Nb2Pd (space group #129), Hf dopant on a Nb site (Hf_Nb) (next to 13 Nb and 1 Pd), 1/16 substitution | r2SCAN+SOC | DOS within ~0.4 eV of EF: 0.833 states/eV per atom
NbWMo2Te8 (space group #6), As dopant on a Te site (As_Te) (site 7 of 8), 1/32 substitution | HSE06+D3(BJ) | DOS within ~0.4 eV of EF: 0.235 states/eV per atom
Si2GeSn (space group #44), neutral missing Ge atom (V_Ge), 32-atom supercell | DFT-r2SCAN | DOS within ~0.4 eV of EF: 0.191 states/eV per atom
CaPtN (space group #131) | DFT (LDA) | DOS within ~0.4 eV of EF: 0.305 states/eV per atom
Ti2Pt2S3Se5 (space group #6) | rVV10 | DOS within ~0.4 eV of EF: 0.309 states/eV per atom
Mg2AuGa2 (space group #12), Ag dopant on a Mg site (Ag_Mg) (9-fold site), 1/12 substitution | DFT-PBEsol | DOS within ~0.4 eV of EF: 0.297 states/eV per atom
paramontroseite VO2 | DFT-HSE06 | DOS within ~0.4 eV of EF: 0.003 states/eV per atom | largest atomic spin magnetic moment: 0.884 μ_B
YZrZn (space group #63), Hf dopant on a Zr site (Hf_Zr), 1/12 substitution | DFT-r2SCAN | DOS within ~0.4 eV of EF: 0.782 states/eV per atom
Gd4RhIn (space group #216) | DFT-PBEsol | DOS within ~0.4 eV of EF: 1.574 states/eV per atom | spin polarisation of the electronic states near the Fermi level: -40.37 % | largest atomic spin magnetic moment: 7.159 μ_B
Ta3Si (space group #82) | DFT-HSE06 | DOS within ~0.4 eV of EF: 0.469 states/eV per atom
Au4In3Sn2Sb (space group P3m1), neutral Au vacancy (next to 1 Au, 4 In and 3 Sn), 30-atom cell | r2SCAN-L | DOS within ~0.4 eV of EF: 0.407 states/eV per atom
Ca3Pd2 (space group #148), neutral B interstitial (B_i), 30-atom supercell | HISS | DOS within ~0.4 eV of EF: 0.363 states/eV per atom
Zr2PbO2 (space group #139) | DFT-HSE06 | DOS within ~0.4 eV of EF: 0.356 states/eV per atom | single-crystal elastic constant C11: 167.9 GPa | single-crystal elastic constant C12: 184.7 GPa | single-crystal elastic constant C13: 78.48 GPa | single-crystal elastic constant C33: 221.4 GPa | single-crystal elastic constant C44: 59.49 GPa
YRuGa (space group #187) | SOGGA | DOS within ~0.4 eV of EF: 0.673 states/eV per atom
YTa2Ge2 (space group #139) | DFT-PBEsol (remark: doubtful: it relaxed to a cell whose proportions differ from the given one's by over 8%) | DOS within ~0.4 eV of EF: 0.317 states/eV per atom
W2IrRh5 (space group #38) | rev-vdW-DF2 | DOS within ~0.4 eV of EF: 0.684 states/eV per atom
half-Heusler MgNiSb (space group F-43m), Cd substituting for Mg, 6.25% Cd | DFT-HSE06 | DOS within ~0.4 eV of EF: 0.378 states/eV per atom
CaMg2LaAg4 (space group #166), neutral Mg-on-La antisite defect (Mg_La), 32-atom supercell | DFT-r2SCAN | DOS within ~0.4 eV of EF: 0.508 states/eV per atom
2H-NbS2, Zn dopant on a Nb site (Zn_Nb), 1/8 substitution | optB86b-vdW (remark: doubtful: the cells may differ in a second way, such as a distortion that only some of them made, so their differences needn't come from the stated change) | DOS within ~0.4 eV of EF: 0.619 states/eV per atom
La2Ag3Cu2 (space group C2/m), Au substituting for Ag (11-fold site), 1 in 12 | DFT-HSE06 | DOS within ~0.4 eV of EF: 0.503 states/eV per atom
Mg12PtIn3 (space group #123), Sn dopant on an In site (Sn_In) (site 2 of 2), 1/6 substitution | DFT-PBEsol | DOS within ~0.4 eV of EF: 0.410 states/eV per atom
Hf4InGaN2 (space group #187), O dopant on a N site (O_N), 1/8 substitution | r2SCAN+rVV10 | DOS within ~0.4 eV of EF: 0.327 states/eV per atom
Ta2RuAl3 (space group P63/mmc) | optB88-vdW | DOS within ~0.4 eV of EF: 0.650 states/eV per atom
Sc6In2O (space group #225) | TM | DOS within ~0.4 eV of EF: 1.046 states/eV per atom